{"formula": "α-cristobalite SiO₂(101) slab with 4.9 single Si–OH groups per square nanometer of surface", "case": "reaction O-GeCl3* + H2O → O-GeCl2(OH)* + HCl (co-reactant's ligand exchange; following O-H* + GeCl4 → O-GeCl3* + HCl; the grafted Ge is bonded to one O of the surface), cell area 1.63 nm²", "xc": "HSE06-D3(BJ)//r2SCAN+rVV10 with a ωB97M-V cluster correction", "remark": "not checked against measurements", "adsorption energy before reaction (negative if bound) [eV]": -0.73, "reaction energy (from the separated reactants to the separated products) [eV]": 0.07, "reaction energy (from the separated reactants to the adsorbed products, before desorption) [eV]": -0.35, "desorption energy of the gaseous product [eV]": 0.42}